Crystal & Functional & Remark & E° vs SHE [V] \\
\hline
0/−1 couple [CeF4(H2O)4]/[CeF4(H2O)3]⁻ in water, with H2O released & PBE0-D3(BJ)/SMD//B3LYP-D4 with 12 explicit outer waters & the method's mean absolute error on like measurements is 0.19 V & 1.10 \\